crystal	space group	method	Debye temperature from elastic wave velocities [K]
GaAlN2	I-42d	DFT-PBEsol	726.0